{"formula": "VSb3(PO4)6", "sg": "P1", "xc": "r²SCAN+U", "effective mass of holes at 20° to the ac-plane normal [m_e]": 40}
{"formula": "LaRuAl5", "sg": "P4/mmm", "xc": "DFT-r2SCAN", "nearest-neighbour bond length d(Ru–Al) [Å]": 2.55, "nearest-neighbour bond length d(La–Al) [Å]": 3.09}
{"formula": "Mn4NiIrAl2", "sg": "P-4m2", "xc": "DFT-r2SCAN", "manganese 3d occupation number per atom": 5.6, "EF-referenced center of mass of the occupied Mn 3d partial DOS [eV]": -3.19, "nickel 3d occupation number per atom": 8.9, "EF-referenced center of mass of the occupied Ni 3d partial DOS [eV]": -2.09, "iridium 5d occupation number per atom": 8.2, "EF-referenced center of mass of the occupied Ir 5d partial DOS [eV]": -3.42}
{"formula": "SrMg22Ga6", "sg": "Fm-3m", "xc": "DFT-r2SCAN", "heat of formation [eV atom⁻¹]": -0.09}
{"formula": "Mg3NiRh2Sn3", "sg": "P-62m", "xc": "DFT-r2SCAN", "nickel 3d occupation number per atom": 9.0, "EF-referenced center of mass of the occupied Ni 3d partial DOS [eV]": -2.06, "rhodium 4d occupation number per atom": 8.7, "EF-referenced center of mass of the occupied Rh 4d partial DOS [eV]": -2.20, "tin 5s occupation number per atom": 1.6, "EF-referenced center of mass of the occupied Sn 5s partial DOS [eV]": -7.72}
{"formula": "TaW", "sg": "P-1", "xc": "DFT-r2SCAN", "heat of formation [eV atom⁻¹]": -0.07}
{"formula": "MgCdMnF6", "sg": "P-31c", "xc": "r²SCAN+U", "effective mass of electrons [m_e]": 0.55}
{"formula": "NH4CsBr2", "sg": "I41/amd", "xc": "r²SCAN with spin–orbit coupling", "SOC-induced valence-band spin splitting [meV]": 0.00, "spin-splitting parameter α of the valence band [eV Å]": 0.00, "conduction-band spin splitting [meV]": 0.00, "coefficient α of the linear-in-k spin splitting in the conduction band [eV Å]": 0.00}
{"formula": "Na2AuZn3", "sg": "R-3m", "xc": "DFT-r2SCAN", "heat of formation [eV atom⁻¹]": -0.19}
{"formula": "Nb2PtBe2", "sg": "P4/mbm", "xc": "DFT-r2SCAN", "DOS(EF) (with SOC) [per eV per atom]": 0.41, "cohesive energy Ec including the spin-orbit interaction [eV atom⁻¹]": 5.63}
{"formula": "TiVWCr", "sg": "F-43m", "xc": "DFT-r2SCAN", "electronic density of states at the Fermi level N(EF) [per eV per atom]": 0.88}
{"formula": "Ni2Cu5Ga", "sg": "Pbam", "xc": "DFT-r2SCAN", "heat of formation [eV atom⁻¹]": -0.10}
{"formula": "YbBe2H6", "sg": "P-1", "xc": "DFT-r2SCAN", "bandgap calculated with spin–orbit coupling (SOC) [eV]": 0.00}
{"formula": "Mo2GeB", "sg": "P6_3/mmc", "xc": "DFT-r2SCAN", "heat of formation [eV atom⁻¹]": -0.24}
{"formula": "CsIn(HPO4)2", "sg": "P-1", "xc": "r²SCAN shifted to the HSE06 gap", "photon energy at which the direct absorption coefficient reaches 1 μm⁻¹ [eV]": 6.85, "calculated absorption onset energy minus bandgap [eV]": 0.76, "photon energy at which the direct absorption coefficient reaches 10 μm⁻¹ [eV]": 7.64, "direct absorption coefficient at 589 nm [per μm]": 0.00, "η_max of an ideal 0.5 μm thick solar cell (direct transitions only) [%]": 0.0}
{"formula": "Tl6SeI2Br2", "sg": "C2/m", "xc": "r²SCAN+rVV10", "E_above_hull [meV/atom]": 53, "cohesion energy [eV atom⁻¹]": 2.75, "mass density [g/cm³]": 7.37, "spin-orbit-corrected formation energy per atom [eV atom⁻¹]": -0.607}